Simulation summary

r²SCAN gives Sc2RhGa (space group P4/mmm, #123) a reflectivity at 450 nm of 45 %, a reflectivity at 550 nm of 49 %, a reflectivity at 633 nm of 52 % and a reflectivity at 650 nm of 52 %.
r²SCAN gives DyCuSb2 (space group P4/nmm, #129) a Dy-5d N(EF) per eV per Dy atom of 0.25, a Cu-3d N(EF) per eV per Cu atom of 0.095, a Sb-5s N(EF) per eV per Sb atom of 0.029 and a Sb-5p N(EF) per eV per Sb atom of 0.36.
r²SCAN gives NiGa2 (space group Fm-3m, #225) a volume per atom of 14.8 Å³/atom.
r2SCAN shifted to the HSE06 gap gives AgPS (space group Pnma, #62) a calculated energy difference ΔE (absorption onset minus band gap) of 0.27 eV, a direct-transition absorption onset at α = 10 × 10⁴ cm⁻¹ of 2.60 eV, a direct absorption coefficient at 589 nm of 2.8 per μm and a photovoltaic efficiency limit of a 0.5 μm film from direct optical transitions of 22.1 %.
r²SCAN gives YScTa2Ge2 (space group P4mm, #99) a net magnetic moment μ of 0.21 μB per atom.
r2SCAN+U shifted to the HSE06 gap predicts that CrP4O12 (space group P2_1, #4) has a refractive index at 589 nm approximately along c* of 0.50, a refractive index nb at 589 nm of 1.08 and a refractive index for 589 nm light polarised at an angle of 7° to the a-axis of 1.73.
r²SCAN gives Pd5InSe (space group P4/mmm) a second-order elastic constant C11 of 181 GPa, a second-order elastic constant C12 of 129 GPa, a second-order elastic constant C13 of 125 GPa, a second-order elastic constant C33 of 183 GPa, a second-order elastic constant C44 of 53.3 GPa and a second-order elastic constant C66 of 52.8 GPa.
r²SCAN predicts that Sc2TiPt2In3 (space group Amm2) has a second-order elastic constant C11 of 146 GPa, a second-order elastic constant C12 of 82.9 GPa, a second-order elastic constant C13 of 72.4 GPa, a second-order elastic constant C22 of 184 GPa, a second-order elastic constant C23 of 88.3 GPa and a second-order elastic constant C33 of 203 GPa.